Formula & Space group & Functional & Result \\
\hline
Na2AgInF6 & R3 & DFT (r2SCAN) & hole effective mass in the ab plane 38 m₀; hole effective mass along the c axis 10 m₀ \\
Sr2AgZn3 & Fmmm & DFT (r2SCAN) & absorption cross section per particle volume (C_abs/V) for a small sphere immersed in water, 400 to 700 nm 27 μm²/μm³; absorption cross section per particle volume (C_abs/V) for a small sphere immersed in water, 700 to 1350 nm 7.1 μm²/μm³ \\
Y2Pd3AgGe4 & P-4m2 & DFT (r2SCAN) & principal component of the electric field gradient at the yttrium site 3.38 ×10²¹ V/m²; yttrium electric field gradient (EFG) asymmetry parameter 0.14; principal component of the electric field gradient at the silver site -0.28 ×10²¹ V/m²; silver electric field gradient (EFG) asymmetry parameter 0.00 \\
Au5Ge2Sb2 & C2/m & DFT (r2SCAN) & lightness in the CIE L*a*b* color space 82; color coordinate a* -1; b* (CIELAB color) 2; chroma (C*ab) 2 \\
Ag5PSe6 & C2/m & DFT (r2SCAN) & reflectance trough wavelength 570 nm; dip reflectance 27 % \\
CsFeF4 & Pmma & r2SCAN+U & mean Bader charge on cesium atoms 0.93 e; mean Bader charge on iron atoms 2.15 e; mean Bader charge on fluorine atoms -0.77 e \\
ReGaSi & P4/nmm & DFT (r2SCAN) & mean Bader charge on rhenium atoms -0.74 e; mean Bader charge on gallium atoms 0.27 e; mean Bader charge on silicon atoms 0.47 e \\
Sc8CP3S3 & R-3m & DFT (r2SCAN) & unscreened Drude ħω_p 3.14 eV; unscreened plasma energy (minimum over polarisation directions) 2.93 eV; lowest plasmon excitation energy 18.05 eV; absorptance averaged over the solar spectrum in the opaque limit 60 %; light transmittance τv of a 10 nm layer 57 %; hyperbolic window width 0.00 eV \\